formula & space group & theory & formation energy [eV/atom] \\
\hline
Ba8NiPd2 & C2/m, No. 12 & r2SCAN+rVV10 & -0.2 \\
Y2Cu2SnSi & P-6m2 & r2SCAN & -0.6 \\
CaPt4Ga2Al & R-3m & r2SCAN & -0.9 \\
Cl8Cu2KV & P-1, No. 2 & r2SCAN+rVV10 & -1.3 \\